When Ba2Cu3S5 (Cmmm, No. 65) ((001) in-plane biaxial strain of +1%) is calculated with HISS (remark: doubtful: it relaxed to a cell whose proportions differ from the given one's by over 8%), the volume is 25.2 Å³/atom. When Ti2IrSi2 (Immm) is calculated with LAK (remark: doubtful: the average over energy may be far from the value at the Fermi level itself, and can even change the other way), the density of states within about 0.4 eV of the Fermi level is 0.673 states/eV per atom.